Q: What does PET-OMat-S (machine-learned potential) give for GaHg₂CuTeS₃ [Cm]?
A: The K_0 is 52 GPa.